gaseous TaCl4(hfac)⁺, doublet, cation of: tetrachloro(hexafluoroacetylacetonato)tantalum / ωB97X-D3(BJ) / ∠(Cl–Ta–O)_max: 166 degrees / O-Ta-O bond angle: 75 degrees